Q: What does r²SCAN give for vacancy-assisted Ga migration in MoP (No. 187) (on P's site, paired with a vacancy of P) (remark: not checked against measurements; activation energies built on it missed their lab check)?
A: The migration barrier (within the (001) plane) is 1.95 eV, the upper bound on the migration barrier (in all three dimensions) is 4.57 eV and the top of the highest hop in which the guest moves (above the lowest guest-vacancy pair) is 1.52 eV.

Q: What does rev-vdW-DF2 give for solid Pd(C8H8F6NO2)2 (C8H8F6NO2 has SMILES COCCN=C(C=C([O-])C(F)(F)F)C(F)(F)F) (molecular crystal, space group P-1, 2 formula units per primitive cell, an ordered model of a disordered crystal) (remark: this method missed its lab check on differences between like compounds)?
A: The change in zero-point energy on sublimation is -3.6 kJ/mol.

Task: estimate the binary-encounter-Bethe (BEB) theory on G0W0 levels//ωB97X-D3(BJ) result for gaseous Hf(SiCl3)Cl3 (name: trichloro(trichlorosilyl)hafnium) (remark: not checked against measurements).
Answer: total electron-impact ionization cross section at 12 eV 0.331 Å², total electron-impact ionization cross section at 15 eV 3.47 Å², total electron-impact ionization cross section at 20 eV 10.4 Å², total electron-impact ionization cross section at 30 eV 19.2 Å², total electron-impact ionization cross section at 50 eV 25.8 Å² and total electron-impact ionization cross section at 70 eV 26.8 Å²

Q: What does PBEsol ΔSCF on r2SCAN+rVV10 geometries give for a Zr atom (in C6H18N3Zr; bonded to 3 N, and to 2 O of the surface) of the adsorbed product of the step O-H* + Zr(NMe2)4 → O-Zr(NMe2)3* + HNMe2 on hydroxylated m-HfO2(-111) surface with terminal OH, bridging OH and H2O coverages of 2.3, 2.3 and 2.3 nm⁻² (coverage 0.76 per nm²) (remark: not checked against measurements; the product may have lower forms; less sure for a transition metal in a compound)?
A: The core-level Zr 3d5/2 binding-energy shift (relative to Zr bonded to 4 N in gaseous Zr(NMe2)4) is 0.65 eV.

Q: What does HSE06 ΔSCF on r2SCAN+rVV10 geometries give for a C atom (in C6H16HfN2; bonded to 3 H and N; one of 2 alike) of the adsorbed product of the step O-Hf(NEtMe)3* + H → O-Hf(NEtMe)2* + HNEtMe (earlier: Hf(NEtMe)4 binds at O-H and loses NEtMe as HNEtMe) on (101)-oriented α-cristobalite SiO2 with a single-silanol surface concentration of 4.9 × 10¹⁴ cm⁻² (coverage 0.61 per nm²) (remark: not checked against measurements; the product may have lower forms)?
A: The core-level C 1s binding-energy shift (relative to C bonded to 3 H and N in gaseous Hf(NEtMe)4, a mean over 4 such atoms) is 0.08 eV.

Task: estimate the PBEsol on r2SCAN geometries result for interstitially incorporated Y in amorphous Ta50Si20N30 (relaxed from the largest voids, mean over sites) (remark: the same calculation in r2SCAN missed its lab check; a learned potential made the glass; other atoms move most in some hops; some hops don't start from their lowest state; single hops understate the barrier to diffusion).
Answer: barrier of the easiest single hop 2.35 eV

Q: What does r2SCAN+rVV10 give for the band of the rock of CH3 bonded to N (mixed with the antisymmetric deformation of CH3 bonded to N; the highest in wavenumber of 3 such; 4 modes per cell) at the reacting site after the step Ti(NMe2)4 → Ti(NMe2)3* + NMe2* on clean Ru(0001) (1.0 nm² cell) (remark: not checked against measurements; the product may have lower forms)?
A: The infrared intensity (per cell, field normal to the surface) is 9.5 km/mol.

Task: estimate the optB88-vdW//rev-vdW-DF2 result for the reaction CH3CCCCH2* → CH3CC* + CH2C* on Al/Rh-terminated RhAl(110) precovered with 15.8 Al per nm² (1.01 nm² cell) (remark: not checked against measurements; the surface itself rearranges).
Answer: reaction energy (each species adsorbed separately) -0.07 eV

Task: estimate the GGA-PBEsol result for hydrogen interfacial diffusion at the coincidence-lattice interface of Mo(110) against Ti(0001) (matched at 15:14 surface cells, rotated by 0.4°, Ti strained by 1.4% and -0.6%) (remark: the same calculation in r2SCAN missed its lab check; an idealized interface; the defect probably lies lower away from the interface; a lower structure of the clean boundary exists).
Answer: energy of the interstitial H above the most stable state of H there 0.00 eV

Q: What does detailed balance with unit sticking on r2SCAN+rVV10//rev-vdW-DF2 give for Al(Me-amd)I2 adsorbed on Al/Cu-terminated θ-CuAl2(101) (Me-amd: N,N'-dimethylacetamidinate) (remark: the same calculation in rev-vdW-DF2 missed its lab check on binding energies)?
A: The log10 of the desorption rate constant in s⁻¹ (200 °C) is -0.2, the log10 of the desorption rate constant in s⁻¹ (300 °C) is 3.2 and the log10 of the desorption rate constant in s⁻¹ (400 °C) is 5.6.

Q: What does r2SCAN+rVV10 give for monolayer α-In2Se3-type Al2SSe2 whose planes run S, Al, Se, Al, Se from the bottom (relaxed from a polar start, fourfold metal below and sixfold above) (remark: another form is lower than the polar one)?
A: The lattice constant is 3.679 Å.

Q: What does RPBE on r2SCAN geometries give for vacancy-assisted Ir migration in OsAl (No. 221) (on Os's site, paired with a vacancy of Os, rich limits set by the pure elements or spontaneous vacancies, ignoring other compounds) (remark: the same calculation in r2SCAN missed its lab check; an upper bound; diffusion in real samples may be far faster)?
A: The activation energy of diffusion with equilibrium vacancies (Os-rich) is 4.01 eV and the activation energy of diffusion with equilibrium vacancies (Al-rich) is 3.28 eV.

Task: estimate the r2SCAN+rVV10//rev-vdW-DF2 result for Al(C2H5)3 adsorbed on Al/Sc-terminated Al3Sc(111) precovered with 2.5 (MeCp) per nm² (2.03 nm² cell) (remark: the same calculation in rev-vdW-DF2 missed its lab check on clean surfaces; the surface itself rearranges; may include a further rebuilding of the surface; the clean surface's cell may differ in width; it binds differently on the clean surface).
Answer: change in adsorption energy from the clean surface (positive if weaker) 0.56 eV

Q: What does TASK on r2SCAN+rVV10 geometries give for fluorine-doped 2H-MoS2 (P63/mmc) at a doping concentration of 2.3×10²¹ cm⁻³ (6.25% of S sites) (bulk layered crystal, periodic array of neutral dopants, at the undoped r2SCAN+rVV10 lattice, site symmetry m, no spin-orbit coupling) (remark: not checked against measurements; another form is close in energy, and other methods may prefer it)?
A: The calculated mean energy of the lowest majority-spin impurity band in the gap (above the valence band edge) is 0.28 eV, the calculated bottom of the lowest majority-spin impurity band in the gap (above the valence band edge) is 0.16 eV, the calculated top of the lowest majority-spin impurity band in the gap (above the valence band edge) is 0.44 eV, the filling of the lowest majority-spin impurity band in the gap is 100 %, the share on F of the lowest majority-spin impurity band in the gap is 6 % and the share on F's neighbors of the lowest majority-spin impurity band in the gap is 76 %.

Q: What does r²SCAN give for Be diffusing interstitially in Pd2Si (No. 189)?
A: The Bader charge of Be (in the lowest state) is 1.49 e, the magnetic moment of Be (in the lowest state) is 0 μB, the relaxation volume (in the lowest state) is 9.0 Å³, the shortest Be-Pd distance (in the lowest state) is 2.30 Å and the shortest Be-Si distance (in the lowest state) is 2.43 Å.

Q: What does GGA-PBEsol give for the band of the bend of CH bonded to two C (the 5th highest in wavenumber of 9 such; 2 modes per cell) at the reacting site after the step Si-H* + SiPh(OMe)3 → Si-SiPh(OMe)2* + MeOH on Si(100)-(2×1):H with one H bonded to each Si of every dimer (1.2 nm² cell) (remark: not checked against measurements; the product may have lower forms)?
A: The infrared intensity (per cell, field normal to the surface) is 0.0 km/mol.

Task: estimate the PBEsol ΔSCF on r2SCAN+rVV10 geometries result for a Zr atom (bonded to 4 Cl, and to 3 N of the surface) of intact adsorbed ZrCl4 on (111) face of TiN with NH filling all positions of the missing next nitrogen layer (coverage 1.08 per nm²) (remark: not checked against measurements; an idealized termination; less sure for a transition metal in a compound).
Answer: core-level Zr 3d5/2 binding-energy shift (relative to Zr bonded to 4 Cl in gaseous ZrCl4, after adding the adsorbate-free surface's work function) -5.26 eV

Task: estimate the LAK on r2SCAN geometries result for an O atom (bonded to 2 In and 1 Zn; 2.65 Å from the defect) at an O vacancy holding two H (charge +2; as one H on metal and a hydroxyl; the missing O was bonded to 3 In; nearest metals In at 2.0 Å, In at 2.3 Å, In at 2.7 Å, Zn at 2.8 Å and In at 3.5 Å) in amorphous In-Zn oxide (In:Zn = 5:1) (remark: such values missed their lab check; a learned potential made the glass).
Answer: quadrupole coupling C_Q of ¹⁷O 4.99 MHz

Q: What does HSE06 ΔSCF on r2SCAN+rVV10 geometries give for a C atom (in a molecule with no bond to the surface; bonded to 2 H, O and C; one of 3 alike) of intact adsorbed (3-aminopropyl)triethoxysilane on hydroxylated α-Al2O3(0001) termination with 15.3 μ-OH/nm² (coverage 0.73 per nm²) (remark: its lab check passed, but had no case like this)?
A: The core-level C 1s binding energy (from the vacuum level of the adsorbate-free surface, calibrated to one measured line) is 291.43 eV.

Task: estimate the TASK result for oxygen interstitial near the heterointerface of an amorphous ZrO2 film on amorphous Al2O3 (2.7 Å into the amorphous ZrO2 from interface 1, bonded to 1 Al + 1 O at charge +2, bonded to 3 Al at charge -2) (remark: one site in one model; includes a wider rearrangement of the stack; the defect moves or rebonds away from this site; not converged with the cell's size; its depth differs with its charge; the same calculation in HSE06 missed its lab check).
Answer: effective correlation energy U (charge 0) 0.32 eV and effective correlation energy U (charge -1) 0.05 eV

Q: What does HSE06//r2SCAN+rVV10 give for a single Fe adatom on bare AlN(10-10) (remark: the same calculation in r2SCAN+rVV10 missed its lab check on barriers)?
A: The hopping diffusion barrier in the easiest direction is 0.418 eV and the hopping diffusion barrier in the second easiest direction is 1.436 eV.

Task: estimate the LAK on r2SCAN geometries result for an H atom (neighbours Zn at 1.81 Å (which has 4 O), In at 1.90 Å (4 O); nearest O at 2.54 and 2.59 Å) at an O vacancy with one H 4.2 Å away (charge -1; as H on metal; the missing O was bonded to 2 In and 2 Zn; the metals nearest to the vacant site are In at 1.6 Å, Zn at 2.0 Å, Zn at 2.5 Å, In at 3.1 Å and Zn at 3.3 Å) in amorphous ternary oxide containing indium and zinc in a mole ratio of 1 to 2 (remark: such values missed their lab check, which had only other elements; a learned potential made the glass; it may ionize in a larger cell; metals trap two of the electrons, and in HSE06 such forms are almost never as stable as charge +1; the sign means little, as η is near 1).
Answer: quadrupole coupling C_Q of ²H 0.031 MHz and field-gradient asymmetry η 0.90

Task: estimate the RPBE//rev-vdW-DF2 result for the reaction TiCl4* → TiCl3* + Cl* on Al-terminated γ-TiAl(110) precovered with 17.5 Al per nm² (1.37 nm² cell) (remark: DFT didn't follow the whole path).
Answer: energy of the transition state relative to the gas-phase reactant 0.35 eV and energy of the transition state less that on the clean surface, both relative to the gas 1.16 eV

Q: What does r2SCAN ΔSCF on r2SCAN+rVV10 geometries give for a surface Si atom (bonded to 3 C, and to Cl of the adsorbate; level with the adsorbate-free surface's top heavy atom) beside reacted HCl (split into Cl (on Si) and H (on C)) on non-passivated (11-20) surface of 4H-SiC (coverage 0.93 per nm²) (remark: other products may be lower)?
A: The core-level Si 2p3/2 binding energy (from the vacuum level of the adsorbate-free surface, calibrated to one measured line) is 105.63 eV, the core-level Si 2p3/2 binding-energy shift (relative to the substrate's own line) is 0.10 eV, the initial-state part of the Si 2p3/2 shift (relative to the substrate's own line) is -0.12 eV and the final-state (screening) part of the Si 2p3/2 shift (relative to the substrate's own line) is 0.22 eV.

Task: estimate the r²SCAN result for Ti on Ta's site in amorphous Ta50N32O18 (mean over sites) (remark: not checked against measurements; a learned potential made the glass; sites were chosen for an easy hop of the host's atom).
Answer: binding energy to a neighbouring Ta vacancy (positive if they attract) -0.03 eV and activation energy of the vacancy hop relative to Ta's own (barrier difference less binding) -0.30 eV

Task: estimate the r²SCAN result for an O atom (bonded to 4 In; 3.50 Å from the defect) at interstitial H (charge -1; as a hydroxyl; nearest metals In at 2.4 Å, In at 2.5 Å, Zn at 2.6 Å, In at 2.7 Å and In at 2.8 Å) in amorphous In-Zn oxide (In:Zn = 2:1) (remark: such values missed their lab check; a learned potential made the glass; it may ionize in a larger cell; metals trap two of the electrons, and in HSE06 such forms are almost never as stable as charge +1; includes a lasting rearrangement of the glass).
Answer: quadrupole coupling C_Q of ¹⁷O 3.13 MHz and field-gradient asymmetry η 0.85

Task: estimate the r2SCAN + Landauer transport result for Mg impurity at the bcc W Σ5 (210)[001] symmetric tilt GB (substituting for W, 1.11 solute atoms per nm²) (remark: this method missed its lab check on pure metals' clean boundaries; may not be converged).
Answer: specific resistance added to the clean boundary's 0.11 fΩ m², specific resistance 1.53 fΩ m², mean electron reflection probability 56.6 % and Landauer conductance per area 0.3701 ×10¹⁵ S/m²

Task: estimate the r2SCAN on r2SCAN+rVV10 geometries result for a C atom (in C9H24HfN3; bonded to 3 H and C; one of 3 alike) of the adsorbed product of the step O-H* + Hf(NEtMe)4 → O-Hf(NEtMe)3* + HNEtMe on hydroxylated m-ZrO2(-111) surface with terminal OH, bridging OH and H2O coverages of 2.3, 2.3 and 2.3 nm⁻² (coverage 0.75 per nm²) (remark: the product may have lower forms).
Answer: Bader charge of C (ground state) 0.04 e, Bader charge of C (with the core hole, counting its charge) -1.08 e, adsorbate's gain of Bader electrons with the core hole (which overstates the charge transfer) 0.12 and range of the initial-state C 1s shifts over the like atoms (highest less lowest) 0.25 eV

Task: estimate the HSE06 result for oxygen interstitial near the heterointerface of an amorphous HfO2 film on amorphous InGaZn4O7 (0.1 Å into the amorphous InGaZn4O7 from interface 2, bonded to 2 O at charge +2, bonded to 1 Ga + 1 Hf + 1 Zn at charge -2) (remark: one site in one model).
Answer: net spin moment (charge state 0) 0.00 μB, length of the O atom's shortest bond, to O (charge state 0) 1.451 Å and intrinsic atomic orbital (IAO) charge of the O atom (charge state 0) -0.56 e

Q: What does PBEsol ΔSCF on r2SCAN geometries give for the Hf_{Ga}-Ca_{Ga} complex in monoclinic Ga2O3 (charge 0, on the Ga site with 6 O at 1.94 to 2.07 Å, atom: Hf with 6 O at 1.96 to 2.16 Å, part of the defect) (remark: such values missed their lab check, which had only other elements; the frozen core may make Hf's shifts 10 to 20% too large)?
A: The core-level Hf 4f binding-energy shift (relative to Hf on Ga's site at charge +1) is -0.60 eV.

Task: estimate the harmonic transition-state theory on RPBE//rev-vdW-DF2 result for (CH3)2NNH2* dissociating to N(CH3)2* + NH2* on Ir(111) carrying 1.9 preadsorbed (EtCp) per square nanometre (1.61 nm² cell) (remark: may be too fast, as any rise to the separated fragments isn't counted).
Answer: log10 of the forward rate constant in s⁻¹ (200 °C) 8.7, log10 of the forward rate constant in s⁻¹ (300 °C) 9.3 and log10 of the forward rate constant in s⁻¹ (400 °C) 9.7

Task: estimate the RPBE at r2SCAN's lattice result for As on C's site next to O on C's site in C (Fd-3m) (charge +1, Cs symmetry).
Answer: mean distance from O to 2 C neighbours (for the defect's O) 1.420 Å